First-principles data

| Crystal | Symmetry | Case | Theory | Theoretical E_g (direct) [eV] |
|---|---|---|---|---|
| cubic lead polonide | Fm-3m | (001)-oriented surface, 9.9 Å film | WC | 0.504 |